DFT results

| crystal | symmetry | system | method | remark | rigid ΔW_sep per H atom (doped minus pure crystal) [eV] | ideal cleavage strength (rigid separation, estimated at the opening where the r2SCAN stress peaks) [GPa] | relative change in cohesive strength vs. the pure crystal (estimated at the r2SCAN peak-stress separation) [%] |
|---|---|---|---|---|---|---|---|
| Si3N4 | P63/m | cleavage through a sheet of interstitial H in the (10-10) plane, β-Si3N4-type structure, 4.53 H per nm² or 1 per primitive cell of the plane, neutral cell, cut between atomic planes 1.24 Å apart, with Si outermost on both sides | r2SCAN+rVV10 on r2SCAN geometries | not checked against measurements; may be of another magnetic state; the guest affects this cut only indirectly | 0.00 | 57.4 | -0.1 |
| Mo | Im-3m | (100) cleavage through a layer of interstitial H, 1 H per 4 primitive in-plane unit cells (planar density 2.52 × 10¹⁴ cm⁻²), electrically neutral cell, fracture plane between layers initially 1.58 Å apart | PBEsol on rescaled r2SCAN geometries | not checked against measurements; may be of another magnetic state | -1.63 | 39.8 | -5.8 |